First-principles data

DFT-PBEsol run on rhombohedral S4 Sn5 Te1 (No. 166) finished: volume = 25.0 Å³/atom
MACE-MPA-0+D3(BJ) (machine-learned potential) run on InSbSeTe2 (C2/m), +3% uniaxial strain along [010] finished: energy relative to the unstrained cell = 3.416 meV/atom, uniaxial stress, positive in tension = 1.215 GPa
DFT-HSE06 run on cubic Ag1 Ca1 Cu1 Y1 (No. 216) finished: bulk modulus = 51 GPa
DFT-r2SCAN run on tetragonal Al1 As8 Ga3 In4 (No. 115) finished: volume = 25.5 Å³/atom
DFT (LDA) run on rhombohedral Cd1 Mg1 Se1 Te1 (No. 160) finished: calculated band gap = 0.72 eV
DFT (LDA) run on tetragonal Sn1 Te4 Zn2 (No. 82) finished: energy of formation = -0.26 eV/atom
DFT-HSE06 run on orthorhombic Cu1 O3 Ru1 (No. 47) finished: energy of formation = -0.56 eV/atom
DFT-HSE06 run on rhombohedral Cr1 O6 Sn2 Zn1 (No. 146) finished: energy of formation = -1.56 eV/atom
DFT-r2SCAN run on cubic Al1 Nb1 Ta1 Ti1 (No. 216), lattice fixed to that of TiTaMoAl finished: lowest optical phonon at the zone centre (negative if imaginary) = 154.9 cm⁻¹
PET-OMAD-S (machine-learned potential) run on rhombohedral Cd1 Ga1 Sb1 Se1 (No. 160) finished: elastic constant C44 = 17.53 GPa, Poisson's ratio (Hill average) = 0.310, longitudinal speed of sound in a polycrystal = 3.699 km/s, transverse speed of sound in a polycrystal = 1.942 km/s, elastic Debye temperature = 212.1 K
PET-OMAD-S (machine-learned potential) run on Ta2ZrV2N5 (P3m1) (remark: without LO-TO splitting) finished: top optical phonon = 642 cm-1
DFT (LDA) run on cubic Mo1 Zn4 Zr1 (No. 216), (111) biaxial strain, ε = -0.5% finished: volume = 14.2 Å³/atom
DFT (LDA) run on NaCl-type SnSe, +1.2% [110] uniaxial strain (remark: doubtful; without LO-TO splitting) finished: top optical phonon = 44 cm-1
DFT-HSE06 run on tetragonal Al1 In2 Ti3 (No. 123), lattice fixed to that of Sc3In2Al finished: density of states within about 0.2 eV of the Fermi level = 0.588 states/eV per atom
DFT-r2SCAN run on tetragonal Ga2 Ge1 In1 (No. 123) finished: energy of formation = 0.24 eV/atom
revPBE0 run on Mg3N2 (P63/mmc), +2% biaxial strain in the (0001) plane finished: calculated smallest direct gap = 3.102 eV; vs lab value: unstrained Mg3N2 (anti-bixbyite, Ia-3): band gap = 2.8 eV